4H-silicon carbide, carbon–aluminum defect pair (C_Si–Al_Si), 4H polytype, charge 0, spin 1/2, on the quasi-cubic site of Si and the quasi-cubic site of Si, about C1 symmetry, nucleus: Si with 4 C at 1.86 to 1.94 Å, 1.94 Å from the atom with the most spin / hybrid DFT (HSE06) (remark: the isotropic part lacks core polarization) / smallest-magnitude principal value of the ²⁹Si hyperfine tensor 22.4 MHz / ²⁹Si principal hyperfine coupling constant (intermediate in magnitude) 23.5 MHz / ²⁹Si principal hyperfine coupling constant of largest magnitude 24.1 MHz
diamond cubic silicon in Fd-3m, platinum–bismuth defect pair (Pt_Si–Bi_Si), charge 0, spin 1/2, about Cs symmetry, nucleus: Si with 4 Si at 2.34 to 2.36 Å, 3.61 Å from the atom with the most spin, mean of 2 alike / hybrid DFT (HSE06) (remark: the ground state is unsure; the isotropic part lacks core polarization) / smallest-magnitude principal value of the ²⁹Si hyperfine tensor -12.9 MHz / ²⁹Si principal hyperfine coupling constant (intermediate in magnitude) -13.5 MHz / ²⁹Si principal hyperfine coupling constant of largest magnitude -20.7 MHz